Platinum incorporated on the cobalt sublattice in B2 cobalt monoaluminide (sublattice concentration 1/16) was studied in HSE06, where its substitution energy equals -0.74 eV. tetragonal FePt$_4$Ni$_3$(100) surface [I4/mmm, #139] (5.7-Å-thick slab) was studied in r2SCAN, where its density of states within about 0.2 eV of the Fermi level equals 0.969 states/eV per atom, its spin polarisation near the Fermi level equals -65.51 % and its largest spin moment on one atom equals 3.542 μB. orthorhombic CsK$_2$Br$_3$ [Immm, #71] was studied in HSE06 (remark: doubtful), where its hole mass (harmonic mean over directions) equals 1.526 m_e. tetragonal Mo$_2$CoNi [I4/mmm, #139] was studied in SevenNet-0 (machine-learned potential), where its volume equals 13.1 Å³ per atom.